First-principles data

tetragonal LiLaOS [P4/nmm] | PBEsol | volume 17.0 Å³/atom
monoclinic Ru5Si [P2/m] | HSE06 | computed band gap 0.00 eV
beta-CuCNS [P63mc], strained +5.4% in shear between [0001] and [1-100] | PBEsol | static dielectric constant 5.7
monoclinic IrSnTe [P21/c] | SOGGA11 (remark: doubtful: it includes the strain energy of another functional's geometry) | formation energy -0.55 eV/atom
trigonal GaB3As3Bi [P3m1] | PBEsol | shear modulus (Hill average) 69.45 GPa | Young's modulus (Hill average) 168.2 GPa | elastic constant C11 188.2 GPa | elastic constant C12 55.49 GPa | elastic constant C13 33.96 GPa | elastic constant C33 253.3 GPa
tetragonal TiPtAg [P4/nmm] | HSE06 | lowest optical phonon at the zone centre (negative if imaginary) 75.94 cm⁻¹
tetragonal RbAlSiO4 [I-4], in the unit cell of KAlSiO4 | RS-DDH | computed smallest direct gap 8.670 eV
rhombohedral BaGeO [R-3m] | HSE06 | volume 27.4 Å³/atom
orthorhombic HgV2O6 (mercury(II) metavanadate) [Amm2] | SOGGA | computed band gap 1.13 eV
cubic Ba2AuAs [Fm-3m] | AFQMC | cohesive energy 3.614 eV/atom
SrLaAg2Ga2 [P-3m1] | r2SCAN | density 6.371 g/cm³ | mean distance to the nearest neighbour 2.905 Å | lattice constant a 4.653 Å | lattice constant c 8.088 Å | mean distance from the Ga site to its 3 nearest neighbours 2.688 Å
orthorhombic PtCuPSe2 [Cmc21] | HLE17 | density of states within about 0.2 eV of the Fermi level 0.138 states/eV per atom